First-principles data

Within HSE06, Sn2Pb3Se2Te3 (R3m) is found to have a m_e* of 0.14 m0.
AlBPSb (P3m1) was studied in PBEsol, where its m_e* equals 0.26 m0.
Within r²SCAN, MgZnHfO4 (Cm) is found to have a m_e* of 0.42 m0.
Ga3BP4 (P-4m2) was studied in PBEsol, where its m_e* equals 0.32 m0.
Within r²SCAN+D3(BJ)-ATM, Mg4Zn2GeO8 (I4/mmm) is found to have a m_e* of 0.31 m0.
BaGaPO (P3m1) was studied in PBEsol (remark: doubtful), where its m_e* equals 0.30 m0.
Within r²SCAN+D3(BJ), Rb2Sc2F4BrCl3 (I4mm) (remark: doubtful) is found to have a m_e* of 1.71 m0.
Within r²SCAN+D3(BJ)-ATM, BaBiBO4 (C2/m) is found to have a m_e* of 0.77 m0.
Sr3Ag2Mg2P4 (P-3m1) was studied in PBEsol (remark: doubtful: the gap is so narrow that the bands may be inverted), where its m_e* equals 0.43 m0.
Within PBEsol, CaMgS2 (Cmcm) is found to have a m_e* of 0.56 m0.
Cs2TeCl4Br2 (I4/mmm) was studied in HISS, where its m_e* equals 0.59 m0.
Au2BrI (P-421m) was studied in LDA, where its m_e* equals 0.50 m0.
CsMgAuSeS (C2/m) was studied in r²SCAN+D4, where its m_e* equals 0.44 m0.
Within PBEsol, SrLaAuSTe2 (Cmcm) (remark: doubtful) is found to have a m_e* of 0.43 m0.
MgHgTe2 (I-42d) was studied in r²SCAN-L, where its m_e* equals 0.12 m0.
Sb2Se2ICl (C2/m) was studied in rVV10, where its m_e* equals 0.22 m0.
Within r²SCAN, GaSc3AlN5 (P1) (remark: doubtful) is found to have a m_e* of 1.42 m0.
AgInSiS4 (I-4) was studied in mBEEF, where its m_e* equals 0.38 m0.
Within optB86b-vdW, SnGeSeTe (Pmc21) (remark: doubtful) is found to have a m_e* of 0.17 m0.
Sc2InAlN4 (Pm) was studied in r²SCAN, where its m_e* equals 0.27 m0.
Cs2AuAlH6 (Cm) was studied in HSE06, where its m_e* equals 1.22 m0.
Within PBEsol, Mg2GeO4 (Cmc21) is found to have a m_e* of 0.32 m0.
AgPO3 (C2/m) was studied in r²SCAN-L, where its m_e* equals 0.43 m0.
AgCuAl2Se4 (I-42m) was studied in PBEsol, where its m_e* equals 0.10 m0.
Within WC, Ba2AgAs (R3m) is found to have a m_e* of 0.32 m0.
SrCaNBr (R3m) was studied in BLYP+D3(BJ), where its m_e* equals 0.59 m0.
Within PBEsol+D3, CaSrSeTe (R3m) is found to have a m_e* of 0.35 m0.
Within PBEsol, Ca2LaTaO6 (R-3) is found to have a m_e* of 0.76 m0.
Sn3N4 (R-3m) was studied in TASK (remark: doubtful), where its m_e* equals 0.11 m0.
Ag2SiSe3 (Cmc21) was studied in PBEsol, where its m_e* equals 0.09 m0.
Within PBEsol, ZnGe4O9 (C2) is found to have a m_e* of 0.27 m0.
AgAlSiS4 (I-4) was studied in LDA, where its m_e* equals 0.29 m0.